Simulation summary

According to TM, LiCuGa2Se2S2 (C2) (remark: doubtful: it includes the strain energy of another functional's geometry) has an energy of mixing ΔE_mix (reference states: LiCuGa2Se4 and LiCuGa2S4, both in space group I-42m) of 2.028 meV atom⁻¹.